Calculated properties

formula	symmetry	case	theory	electron effective mass [m_e]
MgZnSe2	P3m1	-1.5% biaxial strain in the (0001) plane	revTPSS	0.15
rhombohedral Cd$_{2}$TiSnO$_{6}$	#146	-	GGA-PBEsol	0.32